First-principles data

Task: estimate the VASP (PBE) result for 20 µm of 4H-SiC, doped to 7e15 cm⁻³ (remark: an upper limit).
Answer: tunneling current density at breakdown (log10) -20 A/cm²